At the scalar-relativistic r2SCAN level, an isolated pair of neutral Li and Lu atoms (lowest electronic state found, relative to the separate atoms) (remark: not checked against measurements) shows an interaction energy (0.9 Å apart) of 49.27 eV, an interaction energy (1 Å apart) of 32.27 eV, an interaction energy (1.1 Å apart) of 21.27 eV, an interaction energy (1.2 Å apart) of 14.15 eV, an interaction energy (1.3 Å apart) of 9.546 eV and an interaction energy (1.4 Å apart) of 6.543 eV.
At the scalar-relativistic r2SCAN level, the isolated neutral Ge–Sb diatomic system (lowest electronic state found, relative to the separated-atom limit) (remark: not checked against measurements) shows an interaction energy (2.2 Å apart) of -2.342 eV.
According to scalar-relativistic MP2, an isolated pair of neutral Al and Mn atoms (lowest electronic state found, relative to the separate atoms) (remark: not checked against measurements) has an interaction energy (2 Å apart) of 1.829 eV and an interaction energy (2.2 Å apart) of 0.748 eV.
At the scalar-relativistic Hartree-Fock level, the isolated neutral Ar–Sc diatomic system (lowest electronic state found, relative to the separated-atom limit) (remark: not checked against measurements) shows an interaction energy (0.5 Å apart) of 856.3 eV, an interaction energy (0.6 Å apart) of 522.4 eV, an interaction energy (0.7 Å apart) of 336.1 eV, an interaction energy (0.8 Å apart) of 212.1 eV, an interaction energy (0.9 Å apart) of 135.7 eV and an interaction energy (1 Å apart) of 92.44 eV.
At the scalar-relativistic LDA level, the isolated neutral He–Bi diatomic system (lowest electronic state found, relative to the separated-atom limit) (remark: not checked against measurements; lacks spin-orbit coupling, which matters here) shows an interaction energy (2 Å apart) of 1.239 eV, an interaction energy (2.2 Å apart) of 0.659 eV, an interaction energy (2.4 Å apart) of 0.339 eV, an interaction energy (2.6 Å apart) of 0.166 eV, an interaction energy (2.8 Å apart) of 0.074 eV and an interaction energy (3 Å apart) of 0.027 eV.
According to scalar-relativistic LDA, the isolated neutral Mg–Te diatomic system (lowest electronic state found, relative to the separated-atom limit) (remark: not checked against measurements) has an interaction energy (0.2 Å apart) of 10984.5 eV, an interaction energy (0.25 Å apart) of 6768.9 eV, an interaction energy (0.3 Å apart) of 4500.2 eV, an interaction energy (0.35 Å apart) of 3136.4 eV, an interaction energy (0.45 Å apart) of 1602.9 eV and an interaction energy (0.5 Å apart) of 1184.2 eV.
According to scalar-relativistic PBE0, an isolated pair of neutral Na and Ca atoms (lowest electronic state found, relative to the separate atoms) (remark: not checked against measurements) has an interaction energy (2.6 Å apart) of 0.659 eV, an interaction energy (2.8 Å apart) of 0.240 eV, an interaction energy (3 Å apart) of -0.029 eV and an interaction energy (3.25 Å apart) of -0.213 eV.
According to scalar-relativistic CCSD(T), the isolated neutral Al–Y diatomic system (lowest electronic state found, relative to the separated-atom limit) (remark: not checked against measurements) has an interaction energy (0.25 Å apart) of 5900.0 eV, an interaction energy (0.3 Å apart) of 3842.0 eV, an interaction energy (0.35 Å apart) of 2633.2 eV, an interaction energy (0.4 Å apart) of 1889.1 eV, an interaction energy (0.45 Å apart) of 1399.7 eV and an interaction energy (0.5 Å apart) of 1044.6 eV.
At the scalar-relativistic LDA level, an isolated pair of neutral Cr and I atoms (lowest electronic state found, relative to the separate atoms) (remark: not checked against measurements) shows an interaction energy (1.3 Å apart) of 47.14 eV, an interaction energy (1.4 Å apart) of 30.86 eV, an interaction energy (1.5 Å apart) of 19.56 eV, an interaction energy (1.6 Å apart) of 11.78 eV, an interaction energy (1.8 Å apart) of 2.838 eV and an interaction energy (2 Å apart) of -1.220 eV.
At the scalar-relativistic MP2 level, the isolated neutral V–Cs diatomic system (lowest electronic state found, relative to the separated-atom limit) (remark: not checked against measurements) shows an interaction energy (1.8 Å apart) of 7.234 eV and an interaction energy (2 Å apart) of 2.992 eV.
According to scalar-relativistic LDA, an isolated pair of neutral Si and Ti atoms (lowest electronic state found, relative to the separate atoms) (remark: not checked against measurements) has an interaction energy (1 Å apart) of 66.95 eV, an interaction energy (1.1 Å apart) of 40.79 eV, an interaction energy (1.2 Å apart) of 24.67 eV, an interaction energy (1.3 Å apart) of 14.81 eV, an interaction energy (1.4 Å apart) of 8.659 eV and an interaction energy (1.5 Å apart) of 4.277 eV.
At the scalar-relativistic Hartree-Fock level, the isolated neutral Rb–Pd diatomic system (lowest electronic state found, relative to the separated-atom limit) (remark: not checked against measurements) shows an interaction energy (1.3 Å apart) of 50.12 eV, an interaction energy (1.4 Å apart) of 32.52 eV, an interaction energy (1.5 Å apart) of 21.12 eV, an interaction energy (1.6 Å apart) of 13.69 eV, an interaction energy (1.8 Å apart) of 5.798 eV and an interaction energy (2 Å apart) of 2.542 eV.
At the scalar-relativistic LDA level, an isolated pair of neutral Ge and Tc atoms (lowest electronic state found, relative to the separate atoms) (remark: not checked against measurements) shows an interaction energy (1.3 Å apart) of 35.87 eV, an interaction energy (1.4 Å apart) of 21.14 eV, an interaction energy (1.5 Å apart) of 11.51 eV, an interaction energy (1.6 Å apart) of 4.990 eV, an interaction energy (1.8 Å apart) of -1.815 eV and an interaction energy (2 Å apart) of -4.284 eV.
At the scalar-relativistic CCSD(T) level, the isolated neutral Ga–As diatomic system (lowest electronic state found, relative to the separated-atom limit) (remark: not checked against measurements) shows an interaction energy (1.3 Å apart) of 25.11 eV, an interaction energy (1.4 Å apart) of 15.56 eV, an interaction energy (1.5 Å apart) of 9.286 eV, an interaction energy (1.6 Å apart) of 5.168 eV, an interaction energy (1.8 Å apart) of 0.824 eV and an interaction energy (2 Å apart) of -0.830 eV.
At the scalar-relativistic ωB97M-V level, the isolated neutral Na–Pd diatomic system (lowest electronic state found, relative to the separated-atom limit) (remark: not checked against measurements) shows an interaction energy (0.2 Å apart) of 9330.4 eV, an interaction energy (0.25 Å apart) of 5730.7 eV, an interaction energy (0.3 Å apart) of 3745.8 eV, an interaction energy (0.35 Å apart) of 2590.1 eV, an interaction energy (0.4 Å apart) of 1864.3 eV and an interaction energy (0.45 Å apart) of 1354.1 eV.
At the scalar-relativistic LDA level, an isolated neutral Tc–Tc atom pair (lowest electronic state found, relative to the separated-atom limit) (remark: not checked against measurements) shows an interaction energy (0.3 Å apart) of 10892.7 eV, an interaction energy (0.35 Å apart) of 7447.5 eV, an interaction energy (0.4 Å apart) of 5219.4 eV, an interaction energy (0.45 Å apart) of 3664.1 eV, an interaction energy (0.5 Å apart) of 2654.9 eV and an interaction energy (0.6 Å apart) of 1502.4 eV.
According to scalar-relativistic CCSD(T), the isolated neutral H–Ne diatomic system (lowest electronic state found, relative to the separated-atom limit) (remark: not checked against measurements) has an interaction energy (0.25 Å apart) of 168.4 eV, an interaction energy (0.3 Å apart) of 109.5 eV, an interaction energy (0.35 Å apart) of 73.22 eV, an interaction energy (0.4 Å apart) of 50.11 eV, an interaction energy (0.45 Å apart) of 35.08 eV and an interaction energy (0.5 Å apart) of 25.14 eV.
According to scalar-relativistic Hartree-Fock, the isolated neutral Be–Ba diatomic system (lowest electronic state found, relative to the separated-atom limit) (remark: not checked against measurements) has an interaction energy (2.6 Å apart) of 0.628 eV.
According to scalar-relativistic PBE0, the isolated neutral Be–B diatomic system (lowest electronic state found, relative to the separated-atom limit) (remark: not checked against measurements) has an interaction energy (1.2 Å apart) of 3.453 eV, an interaction energy (1.3 Å apart) of 1.390 eV, an interaction energy (1.4 Å apart) of 0.104 eV and an interaction energy (1.5 Å apart) of -0.631 eV.
According to scalar-relativistic r2SCAN, the isolated neutral Li–Al diatomic system (lowest electronic state found, relative to the separated-atom limit) (remark: not checked against measurements) has an interaction energy (1.2 Å apart) of 8.252 eV, an interaction energy (1.3 Å apart) of 6.080 eV, an interaction energy (1.4 Å apart) of 4.443 eV, an interaction energy (1.5 Å apart) of 3.180 eV, an interaction energy (1.6 Å apart) of 2.201 eV and an interaction energy (1.8 Å apart) of 0.882 eV.
According to scalar-relativistic LDA, the isolated neutral Na–Ta diatomic system (lowest electronic state found, relative to the separated-atom limit) (remark: not checked against measurements) has an interaction energy (0.6 Å apart) of 629.9 eV, an interaction energy (0.7 Å apart) of 358.1 eV and an interaction energy (0.8 Å apart) of 215.9 eV.
According to scalar-relativistic MP2, the isolated neutral Cr–Ru diatomic system (lowest electronic state found, relative to the separated-atom limit) (remark: not checked against measurements) has an interaction energy (0.3 Å apart) of 7038.8 eV, an interaction energy (0.35 Å apart) of 4704.2 eV, an interaction energy (0.4 Å apart) of 3280.7 eV, an interaction energy (0.45 Å apart) of 2353.1 eV, an interaction energy (0.5 Å apart) of 1726.7 eV and an interaction energy (0.6 Å apart) of 972.0 eV.
At the scalar-relativistic PBE0 level, an isolated pair of neutral Zn and Pd atoms (lowest electronic state found, relative to the separate atoms) (remark: not checked against measurements) shows an interaction energy (0.3 Å apart) of 8659.0 eV, an interaction energy (0.35 Å apart) of 5807.0 eV, an interaction energy (0.4 Å apart) of 4030.4 eV, an interaction energy (0.45 Å apart) of 2904.9 eV, an interaction energy (0.5 Å apart) of 2102.0 eV and an interaction energy (0.6 Å apart) of 1096.3 eV.
At the scalar-relativistic ωB97M-V level, the isolated neutral Y–Cd diatomic system (lowest electronic state found, relative to the separated-atom limit) (remark: not checked against measurements) shows an interaction energy (1.3 Å apart) of 63.00 eV, an interaction energy (1.4 Å apart) of 43.38 eV, an interaction energy (1.5 Å apart) of 30.22 eV, an interaction energy (1.6 Å apart) of 21.23 eV, an interaction energy (1.8 Å apart) of 10.77 eV and an interaction energy (2 Å apart) of 5.581 eV.